First-principles data

We ran DFT-HSE06 on a Mg dopant on a Cd site in CdAs2 (I4_122) (1 in 8) and found that its calculated largest energy gap near the Fermi level is 1.076 eV and its calculated HOMO-LUMO gap is 1.076 eV. When undoped CdAs2 (tetragonal, I4122) is measured, the band gap is 1.0 eV. When a F dopant on an O site in MnPbTeO6 (P312) (16.7% F) is calculated with DFT-HSE06 (remark: not the ground state), the calculated largest energy gap near the Fermi level is 3.167 eV, the calculated HOMO-LUMO gap is 3.167 eV, the net μ_spin per cell is 4 μ_B and the largest local magnetic moment (spin contribution) is 3.481 μ_B.